r2SCAN meta-GGA predicts that an O atom (bonded to 2 In and 1 Zn; 3.39 Å from the defect) at an O vacancy holding one H (charge -1; as H on metal; the missing O was bonded to 3 In; nearest metals In at 1.9 Å, In at 2.0 Å, In at 2.2 Å, Zn at 3.0 Å and In at 3.1 Å) in amorphous InGaZnO4 (a-InGaZnO4) (remark: such values missed their lab check; a learned potential made the glass; it may ionize in a larger cell; metals trap two of the electrons, and in HSE06 such forms are almost never as stable as charge +1) has a quadrupole coupling C_Q of ¹⁷O of 3.46 MHz and a field-gradient asymmetry η of 0.23.